Simulation summary

monoclinic ordered GaSe<sub>0.75</sub>S<sub>0.25</sub> in Cm, 50% unlike-species pairs, Cm ordering by rVV10 → formation energy -0.60 eV per atom
VNiGa in P63/mmc by r2SCAN → formation energy -0.29 eV per atom
tetragonal LaIr<sub>2</sub>Zn<sub>2</sub> in I4/mmm by HSE06 → formation energy -0.46 eV per atom
orthorhombic Ca<sub>3</sub>Ti<sub>2</sub>O<sub>7</sub> in Imm2 by PBEsol → formation energy -3.20 eV per atom; vs experimental value: Ca3Ti2O7 (Cmc21): formation enthalpy = -3950.5 kJ/mol (298 K)
hexagonal tungsten mononitride in P6<sub>3</sub>mc, initial structure: wurtzite by MACE-MPA-0 (machine-learned potential) → formation energy -0.16 eV per atom; vs experimental value: WN (phase not stated): formation enthalpy = -24 kJ/mol
tetragonal Sr<sub>2</sub>AgBi in P4/mmm, input structure: variant 1 in space group P4/mmm by rSCAN (remark: doubtful: it includes the strain energy of another functional's geometry) → formation energy -0.60 eV per atom
orthorhombic C<sub>2</sub>Cl<sub>4</sub>N<sub>3</sub>Bi in Cmcm by LDA → formation energy -0.07 eV per atom
monoclinic Pb<sub>3</sub>SnS<sub>4</sub> in C2/m, 46% unlike-species pairs, C2/m ordering by PET-MAD-S 1.6 (machine-learned potential) → formation energy -0.63 eV per atom